crystal & symmetry & functional & result \\
\hline
tetragonal Ba$_{2}$CuO$_{2}$Cl$_{2}$ & I4/mmm, No. 139 & r2SCAN+rVV10 & ΔE$_{f}$ -2.42 eV per atom \\
monoclinic Ag$_{3}$BiTe$_{4}$ & C2/m, No. 12 & r2SCANh & total magnetic moment per atom 0.00 μ_B/atom \\